When the reaction H2* → 2 H* on Ru(0001) precovered with 2.5 chd per nm² (1.59 nm² cell, chd: 1,3-cyclohexadiene) is calculated with optB88-vdW//rev-vdW-DF2 (remark: the same calculation in rev-vdW-DF2 missed its lab check on clean surfaces' barriers; the clean surface's cell may differ in width), the energy of the transition state less that on the clean surface, both relative to the gas is 0.22 eV.
When the loss of one H atom from adsorbed HCOOH to the Mo(110) surface, leaving COOH* and H*, at a chlorine precoverage of 8.9 atoms per nm² (in-plane cell area 1.12 nm²) is calculated with rev-vdW-DF2 (remark: this method missed its lab check on clean surfaces' barriers; the layer rearranges into a higher form than its reference, and a lower one may exist; it binds differently on the clean surface), the energy of the transition state less that on the clean surface, both relative to the gas is 2.21 eV.